Relaxed structures from a DFT study of the reaction ScCp3* → Sc(cyclo[CCHCHCHCH])Cp2* + H* on Al/Sc-terminated Al3Sc(111) precovered with 2.5 (Cp) per nm²

They can include metastable forms and reference structures, such as a clean host or a free molecule. Learned potentials proposed many of the starting structures, and made any amorphous part.

A slab (Al84C25H25Sc28), relaxed in rev-vdW-DF2 with the first 56 atoms held:
162
Lattice="15.3199 0 0 -7.66 13.2674 0 0 0 27.5" pbc="T T F"
Sc 0 0 6
Al 7.66 0 6
Al 2.736 0.948 6
Al 10.396 0.948 6
Sc 5.471 1.895 6
Al 13.131 1.895 6
Al 0.547 2.843 6
Al 8.207 2.843 6
Al 3.283 3.791 6
Sc 10.943 3.791 6
Al -1.641 4.738 6
Al 6.019 4.738 6
Sc 1.094 5.686 6
Al 8.754 5.686 6
Al -3.83 6.634 6
Al 3.83 6.634 6
Al -1.094 7.581 6
Sc 6.566 7.581 6
Al 1.641 8.529 6
Al 9.301 8.529 6
Sc -3.283 9.477 6
Al 4.377 9.477 6
Al -0.547 10.424 6
Al 7.113 10.424 6
Al -5.471 11.372 6
Sc 2.189 11.372 6
Al -2.736 12.32 6
Al 4.924 12.32 6
Al 6.019 0.316 8.364
Al 13.678 0.316 8.364
Al 1.094 1.264 8.364
Sc 8.754 1.264 8.364
Al 3.83 2.211 8.364
Al 11.49 2.211 8.364
Sc -1.094 3.159 8.364
Al 6.566 3.159 8.364
Al 1.641 4.107 8.364
Al 9.301 4.107 8.364
Sc 4.377 5.054 8.364
Al 12.037 5.054 8.364
Al -0.547 6.002 8.364
Al 7.113 6.002 8.364
Al 2.189 6.95 8.364
Sc 9.848 6.95 8.364
Al -2.736 7.897 8.364
Al 4.924 7.897 8.364
Sc 0 8.845 8.364
Al 7.66 8.845 8.364
Al -4.924 9.793 8.364
Al 2.736 9.793 8.364
Al -2.189 10.74 8.364
Sc 5.471 10.74 8.364
Al 0.547 11.688 8.364
Al 8.207 11.688 8.364
Sc -4.377 12.636 8.364
Al 3.283 12.636 8.364
Sc 12.043 0.632 10.734
Sc 2.184 2.523 10.71
Sc 7.666 4.427 10.719
Al 10.391 5.408 10.746
Sc -2.185 6.321 10.72
Sc 3.279 8.208 10.698
Sc 8.759 10.115 10.722
Sc -1.095 12.013 10.701
Al -5.983 12.948 10.742
Al 4.383 0.647 10.808
Al -0.564 1.622 10.764
Al 7.104 1.589 10.817
Al 9.821 2.497 10.756
Al 4.925 3.452 10.785
Al 12.623 3.466 10.757
Al 0.006 4.432 10.834
Al 2.711 5.368 10.793
Al 5.483 6.327 10.806
Al 0.548 7.262 10.816
Al 8.191 7.268 10.799
Al -4.365 8.221 10.821
Al 6.034 9.145 10.817
Al -1.652 9.18 10.808
Al 1.103 10.133 10.813
Al -3.828 11.036 10.793
Al 3.827 11.057 10.824
Al 6.544 11.967 10.758
Al 1.656 12.941 10.81
Sc 15.314 0.005 13.044
Sc 10.949 3.787 13.044
Al 5.937 4.697 13.031
Al 3.834 6.575 13.045
Al 9.296 8.451 13.041
Al -2.807 12.316 13.025
Al 7.712 0.044 13.066
Al 2.669 0.902 13.131
Al 10.364 1.041 13.126
Al 3.297 3.842 13.057
Al 8.854 5.67 13.128
Al -1.078 7.675 13.053
Al 1.599 8.593 13.067
Al 4.44 9.49 13.079
Al -0.515 10.411 13.115
Al -5.498 11.464 13.126
Al 5.032 12.292 13.116
Al 0.489 2.796 13.175
Al 8.257 2.835 13.18
Al -1.694 4.67 13.151
Al 11.459 6.581 13.162
Al 7.105 10.454 13.205
Al 13.139 1.902 13.293
Sc 5.444 1.868 13.618
Sc 1.063 5.71 13.611
Sc 6.57 7.513 13.633
Sc -3.328 9.486 13.627
Sc 2.25 11.418 13.644
H 11.537 0.121 15.721
H 7.209 5.069 15.72
C 6.912 6.115 15.734
C 3.203 12.533 15.732
C 4.714 0.722 15.767
C 6.126 0.826 15.828
C 4.172 2.033 15.802
H -1.307 5.901 15.841
C -0.221 5.852 15.793
H 4.681 6.027 15.831
C 1.996 6.458 15.84
C 5.587 6.622 15.803
C 0.671 6.958 15.781
C 7.804 7.214 15.837
H 0.402 8.01 15.799
H 9.578 9.024 15.79
C -4.681 9.245 15.764
C -4.133 10.552 15.788
H 4.621 10.816 15.814
C 3.592 11.168 15.795
H -4.721 11.466 15.835
H -3.524 13.074 15.792
H 8.872 0.24 15.921
C 6.463 2.204 15.915
H 3.111 2.268 15.853
C 5.255 2.948 15.903
C 0.56 4.665 15.873
C 1.927 5.041 15.902
H 2.893 7.065 15.921
H 8.884 7.124 15.902
C 5.66 8.031 15.936
C -3.611 8.314 15.865
C -2.404 9.053 15.947
C -2.72 10.435 15.891
C 2.419 10.382 15.942
C 1.789 12.59 15.853
H -0.844 13.258 15.898
H 7.464 2.609 16.048
H 0.169 3.655 15.975
H 5.17 4.02 16.034
H 2.771 4.37 16.033
H -3.708 7.234 15.959
C 7.033 8.401 15.955
H -2.018 11.256 16.006
C 1.304 11.263 15.98
H -1.416 8.635 16.107
H 4.817 8.699 16.083
H 2.384 9.305 16.083
H 7.413 9.409 16.112
H 0.27 10.967 16.146
